Within HSE06 on r²SCAN geometries, an O atom (bonded to 2 In, 1 Ga and 1 Zn; to 1 In, 1 Ga and 1 Zn without the defect; 3.32 Å from the defect) at an O vacancy holding one H (charge -1; as H on metal; the missing O was bonded to 2 In and 1 Zn; nearest metals Zn at 1.4 Å, Ga at 1.5 Å, In at 2.4 Å, Zn at 2.9 Å and Zn at 3.5 Å) in amorphous InGaZnO4 (cooled at 3 K/ps) (remark: such values missed their lab check; a learned potential made the glass; metals trap two of the electrons, and in HSE06 such forms are almost never as stable as charge +1; the sign means little, as η is near 1) is found to have a NQCC C_Q for ¹⁷O of 2.33 MHz.